Calculated properties

When Ni<sub>2</sub>TiTcO<sub>6</sub> (R-3) is calculated with r2SCAN+rVV10, the V/N is 10 Å^3/atom.

We ran r2SCAN+rVV10 on Li<sub>5</sub>Mn<sub>2</sub>SbP<sub>2</sub> (I4/mmm) and found that its theoretical E<sub>g</sub> is 0.0 eV.

When CrPSe<sub>2</sub>S (Fdd2) is calculated with PBE, the maximum magnetic moment on an individual atom is 2.76 μB, the magnetization is 0.31 T and the energy of the lowest non-ferromagnetic order relative to the ferromagnetic state is 36 meV per magnetic atom.

We ran r²SCAN on VCo<sub>2</sub>IrH (P4<sub>2</sub>/mmc) and found that its maximum magnetic moment on an individual atom is 1.26 μB, its magnetization is 0.21 T and its unsigned degree of spin polarisation at E<sub>F</sub> is 90 %.

We ran r²SCAN on SrAuAl<sub>3</sub> (I4mm) and found that its magnetic moment is 0.0 μB/atom.

We ran DD-r2SCANH with spin-orbit coupling on Li2HgGeSe4 (Pc) and found that its offset of the lowest direct gap above the band gap computed with DD-r²SCANH is 0.00 eV.

When CsBaBi (Pnma) is calculated with r²SCAN, the V/N is 51 Å^3/atom.

We ran r²SCAN on Ca<sub>3</sub>CdPb<sub>2</sub> (Cmmm) (nonmagnetic calculation) and found that its theoretical density is 6.16 g cm⁻³, its atomisation energy per atom is 2.75 eV atom⁻¹ and its density of states at the Fermi energy is 0.37 per eV per atom.

When CsAc5Bi4S2 (P-3m1) is calculated with optB86b-vdW, the V/N is 38 Å^3/atom.

When Cs<sub>2</sub>AgZnF<sub>6</sub> (P4<sub>2</sub>/mnm) is calculated with r²SCAN, the V/N is 17 Å^3/atom.

We ran r²SCAN on TaTc<sub>2</sub>Si (Fm-3m) and found that its V/N is 14 Å^3/atom.

We ran r2SCAN+D4 on SiBr3F (Pnma) and found that its theoretical density is 3.06 g cm⁻³ and its decomposition energy (negative if stable) is 20 meV per atom.

We ran the free ion's multiplets on Sm<sub>2</sub>Y<sub>2</sub>BiSb (I4mm) and found that its theoretical free-ion effective moment per f ion at 300 K is 1.6 μB.

We ran r2SCAN+rVV10 on SeO2 (Pm) and found that its magnetic moment is 0.0 μB/atom.

When CoS (Cccm) is calculated with r²SCAN, the maximum magnetic moment on an individual atom is 1.06 μB, the magnetization is 0.00 T and the energy of the lowest non-ferromagnetic order relative to the ferromagnetic state is -61 meV per magnetic atom.

We ran r²SCAN on YNiAl<sub>3</sub> (Pnma) and found that its theoretical density is 4.38 g cm⁻³, its decomposition energy (negative if stable) is -4 meV per atom, its atomisation energy per atom is 4.54 eV atom⁻¹ and its density of states at the Fermi energy is 0.37 per eV per atom.